compound; space group; case; functional; remark; result
Co4Pt3Ni; Immm; (010) surface, 9.3 Å film; DFT-HSE06; doubtful: it includes the strain energy of another functional's geometry; surface formation energy 1.68 J m⁻²
(11-20)-oriented PdAs₂O₆ surface; No. 162; slab thickness = 7.4 Å; DFT-r2SCAN; doubtful: the cells may differ in a second way, such as a distortion that only some of them made, so their differences needn't come from the stated change; surface formation energy 0.96 J m⁻²
α-MoB₂; -; potassium dopant on a molybdenum site, 1 in every 8 substituted; rMS-RPBEl; -; density of states within about 0.4 eV of the Fermi energy 0.437 states/eV per atom
Ca₂Al₂O₅; No. 46; palladium dopant on an aluminum site (4-fold site), 1 in every 8 substituted; DD-RSH-CAM; -; "calculated ε(lowest unoccupied) − ε(highest occupied) 3.654 eV; net spin magnetisation per cell 1 μB; max. atomic spin moment ms 0.582 μB"
Si₁₁Ge; No. 5; -; DFT-r2SCAN; -; bulk modulus K 83 GPa
Co₄NiSi₁₀; No. 139; -; DFT-r2SCAN; -; "unit-cell parameter a 3.763 Å; c 26.62 Å"
chalcopyrite AgAlS₂; No. 122; iridium dopant on an aluminum site, 1 in every 8 substituted; DD-RSH-CAM; -; "calculated ε(lowest unoccupied) − ε(highest occupied) 0.000 eV; net spin magnetisation per cell 2 μB; max. atomic spin moment ms 1.205 μB"
Pb2HgO2Cl2; C2/m; (110) surface, 11.0 Å film; PET-MAD-S 1.6 (machine-learned potential); -; surface formation energy 0.37 J m⁻²